Simulation summary

a-InGaZnO (In:Ga:Zn = 2:3:1), Ga atom (bonded to 4 O; 2.90 Å from the defect) at an O vacancy with one H 2.9 Å away (charge -1; as H on metal; the missing O was bonded to 1 In and 2 Ga; the metals nearest to the vacant site are Ga at 1.4 Å, Ga at 1.6 Å, In at 2.2 Å, Ga at 2.8 Å and Ga at 3.5 Å) / HSE06 on r2SCAN geometries (remark: such values missed their lab check; a learned potential made the glass; metals trap two of the electrons, and in HSE06 such forms are almost never as stable as charge +1) / quadrupole coupling C_Q of ⁷¹Ga -18.4 MHz
amorphous Ga-Zn-O with Ga:Zn = 5:1, Ga atom (bonded to 5 O; 3.27 Å from the defect) (the higher in coupling of 2 such) at an O vacancy (charge 0; the missing O was bonded to 3 Ga; nearest metals Ga at 1.5 Å, Ga at 1.5 Å, Ga at 2.4 Å, Ga at 2.9 Å and Ga at 3.3 Å) / HSE06 on r2SCAN geometries (remark: such values missed their lab check; a learned potential made the glass) / quadrupole coupling C_Q of ⁷¹Ga 21.7 MHz
amorphous In-Ga-O with In:Ga = 1:5, Ga atom (bonded to 4 O; 2.66 Å from the defect) at interstitial H (charge +1; as a hydroxyl; nearest metals Ga at 2.4 Å, Ga at 2.5 Å, In at 2.5 Å, Ga at 2.7 Å and Ga at 3.3 Å) / LAK on r2SCAN geometries (remark: such values missed their lab check; a learned potential made the glass) / quadrupole coupling C_Q of ⁷¹Ga -19.0 MHz
amorphous In-Ga-Zn oxide (In:Ga:Zn = 3:2:1), Ga atom (bonded to 4 O; 3.42 Å from the defect) at an O vacancy (charge +2; the missing O was bonded to 1 Ga and 3 Zn; nearest metals Zn at 2.4 Å, Zn at 2.5 Å, Zn at 2.6 Å, Ga at 2.7 Å and In at 3.1 Å) / r²SCAN (remark: such values missed their lab check; a learned potential made the glass) / quadrupole coupling C_Q of ⁷¹Ga 20.7 MHz / field-gradient asymmetry η 0.31